| formula | case | method | remark | log10 of the ZPE-corrected reverse rate constant in s⁻¹ at 125 °C | log10 of the ZPE-corrected reverse rate constant in s⁻¹ at 400 °C |
|---|---|---|---|---|---|
| regular Al–O bond near the Al₂O₃/As-terminated In₀.₅Ga₀.₅As(001) interface | 1.0 Å into the amorphous Al2O3 from interface 1, the upper As-terminated (001) face of In0.5Ga0.5As against Al2O3, total charge 0, reaction: Al-O + HCl → Al-Cl + H-O | r2SCAN + transition-state theory with a kT/h prefactor | one path at one site in one model; the bonds that change differ from those named; an end point may not be fully relaxed; more than one step, with one saddle converged; not checked against measurements | -9.4 | -0.1 |
| near-interface Ge dangling bond (back bonds: 2 Ge, 1 O) in GeO₂ on Ge(001) | 0.9 Å into the Ge from interface 1, total charge 0, reaction: Ge-H + NH3 → Ge-NH2 + H2 | HSE06 + transition-state theory with a kT/h prefactor | one path at one site in one model; the bonds that change differ from those named; an end point may not be fully relaxed; may include a change elsewhere in the stack; more than one step, with one saddle converged; not checked against measurements | -11.1 | -1.0 |